[HSE06 hybrid DFT] KCO3 (R-3c): bulk modulus K = 17 GPa
[SevenNet-l3i5 (machine-learned potential)] orthorhombic Sr₂AgAuNi₂Si₄ (C222): bulk modulus K = 84 GPa
[PET-MAD-S 1.6 (machine-learned potential)] trigonal K₂ZnSnBi₂ (P3m1) (remark: doubtful: the cell is unstable against strain in DFT): bulk modulus K = 19 GPa
[DFT (PBEsol)] orthorhombic SrPdZn₂In (Imm2): bulk modulus K = 62 GPa
[PET-MAD-S 1.6 (machine-learned potential)] orthorhombic Hg₄MgS₄Te (Imm2): bulk modulus K = 52 GPa
[HISS] MgY3O (Pm-3m): bulk modulus K = 76 GPa
[DFT (PBEsol)] monoclinic Sr₄O₃F₂ (C2/m): bulk modulus K = 67 GPa
[MACE-MPA-0 (machine-learned potential)] orthorhombic Cs₂KNaOI₂ (Immm): bulk modulus K = 14 GPa
[PET-OMat-S+D3(BJ) (machine-learned potential)] tetragonal Mg₂CdZnO₄ (P4̄m2): bulk modulus K = 117 GPa
[DFT (PBEsol)] GaAlPBi (P-4m2): bulk modulus K = 58 GPa
[DFT (PBEsol)] monoclinic Pb₂CdSnTe₄ (P2/m): bulk modulus K = 48 GPa
[PET-OMat-S (machine-learned potential)] tetragonal Cs₂K₂Mg₄SbP₃ (I4mm): bulk modulus K = 21 GPa
[MACE-MPA-0 (machine-learned potential)] monoclinic Ag₂HgSiOTe₃ (Cm): bulk modulus K = 29 GPa
[DFT (PBEsol)] orthorhombic TaTiCN (Imm2): bulk modulus K = 286 GPa
[PET-MAD-S 1.6 (machine-learned potential)] W3MoRh2 (Fmm2): bulk modulus K = 267 GPa
[MACE-MPA-0 (machine-learned potential)] cubic SrCaAgP (F4̄3m): bulk modulus K = 34 GPa
[PET-MAD-S 1.6 (machine-learned potential)] trigonal CsCdYF₆ (P312): bulk modulus K = 27 GPa
[DFT (PBEsol)] tetragonal MgAc₂O₄ (I4/mmm): bulk modulus K = 141 GPa
[HSE06 hybrid DFT] tetragonal Mg₂ScGe (P4/mmm): bulk modulus K = 64 GPa
[DFT (PBEsol)] tetragonal PdPtGe (P4/nmm): bulk modulus K = 185 GPa
[DFT (PBEsol)] hexagonal ScNb₂Zn₆ (P6/mmm): bulk modulus K = 128 GPa
[DFT (PBEsol)] tetragonal K₅PS (P4/mmm): bulk modulus K = 19 GPa
[DFT (PBEsol)] cubic ZnCdGa₄O₈ (F4̄3m): bulk modulus K = 178 GPa
[DFT (PBEsol)] 4H-Cu (P63/mmc): bulk modulus K = 166 GPa [lab value: Cu (Fm-3m): bulk modulus 137.8 GPa]